crystal  symmetry  case  functional  result
NbMo6  R-3m  (0001) surface, 12.7 Å film  SCAN+rVV10  E$_{vac}$ − E$_{F}$ 4.1 eV
tetragonal CrWB$_{2}$  No. 109  -  PBEsol  cell volume per atom 9 Å^3/atom
monoclinic In$_{2}$AlF$_{6}$ (010) surface  No. 12  t$_{film}$ = 7.2 Å  HSE06  computed band gap 0.0 eV
Sc4ZrRu5  P4/mmm  (101) surface, 12.5 Å film  HSE06  computed band gap 0.0 eV